First-principles data

| Crystal | Space group | Method | Electronic density of states near the Fermi level (within about 0.2 eV) [states/eV per atom] | Average band velocity magnitude at E$_{F}$ [10⁵ m/s] |
|---|---|---|---|---|
| tetragonal GeNi | P4/nmm, tetragonal | r2SCAN+rVV10 | 0.291 | 6.387 |